Q: What does r2SCAN meta-GGA give for the (1 0 0) surface plane of YB (Cmcm) (5.3 Å thick film)?
A: The average nearest-neighbor distance is 2.119 Å, the distance between the top and bottom atomic planes of the slab is 3.494 Å and the minimum distance between any two atoms is 1.636 Å.

Q: What does HSE06 hybrid DFT give for BaTl2W2O8 (R-3m)?
A: The computed energy gap is 5.15 eV.

Task: estimate the DFT (PBEsol) result for Rh2Co (P-3m1).
Answer: total magnetic moment per atom 0.60 μB/atom

Q: What does rev-vdW-DF2 give for neutral interstitial hafnium in Hf4ZrS9Se (P3m1) (supercell size: 60 atoms) (remark: doubtful)?
A: The total spin moment ms of the cell is 0.004 μ_B.

Task: estimate the r2SCAN meta-GGA result for an oxygen dopant on a nitrogen site in RhCo3N (Pm-3m) (1/8 substitution).
Answer: electronic DOS in a window of about ±0.4 eV centered on the Fermi energy 0.885 states/eV per atom, DOS spin polarization near EF -81.13 %, total spin moment ms of the cell 51.67 μ_B and maximum local spin moment 1.846 μ_B

Q: What does r2SCAN+D3(BJ) give for a freestanding sheet of ordered MoSe1.5Te0.5 (C2/m) (2L)?
A: The cleavage energy Ecl is 0.47 J m⁻².

Q: What does PET-OMat-S (machine-learned potential) give for a silver dopant on a silicon site in magnesium metasilicate post-perovskite (Cmcm) (1/6 substitution)?
A: The substitutional energy is 9.30 eV.

Q: What does HSE06 hybrid DFT give for LaPtGeSi (P2_1/m)?
A: The computed energy gap is 0.00 eV.

Task: estimate the r2SCAN meta-GGA result for MgAg2MnO4 (P2/m).
Answer: maximum local spin moment 2.894 μ_B

Task: estimate the DFT-LDA result for a neutral copper-on-sulfur antisite in pyrite-type copper disulfide (S-rich limit, 24-atom supercell) (remark: doubtful: it includes the strain energy of another functional's geometry).
Answer: energy of formation 2.84 eV

Task: estimate the DFT (PBEsol) result for the (11-20) surface of FrPbCO3F (P-6m2) (13.5 Å film).
Answer: CBM depth below vacuum 2.18 eV

Q: What does DFT (PBEsol) give for the (11-20) surface plane of PdAu3Sn6 (P3m1) (6.8 Å thick film)?
A: The surface formation energy is 0.68 J m⁻².

Q: What does vdW-DF give for a lead dopant on an aluminum site in Ti3Co4Al (P4/mmm) (1/4 substitution)?
A: The electronic DOS in a window of about ±0.4 eV centered on the Fermi energy is 0.857 states/eV per atom, the DOS spin polarization near EF is 19.44 %, the total spin moment ms of the cell is 12.24 μ_B and the maximum local spin moment is 0.825 μ_B.

Task: estimate the r2SCAN meta-GGA result for the (11-20) surface plane of Y2PTe (P6_3/mmc) (4.1 Å thick film).
Answer: surface formation energy 0.95 J m⁻²

Q: What does r2SCAN meta-GGA give for Ta3V2S8 (C2/m)?
A: The calculated density is 6.259 g/cm³, the average nearest-neighbor distance is 2.423 Å, the cell length a is 11.41 Å, the cell parameter along the b axis is 7.054 Å, the lattice constant c is 8.158 Å and the conventional-cell β is 133.3 degrees.

Q: What does MACE-MPA-0 (machine-learned potential) give for a neutral Cd vacancy (site 2 of 4) in Cd2SSe (Cm) (32-atom cell, from the pure elements)?
A: The energy of formation is 2.53 eV.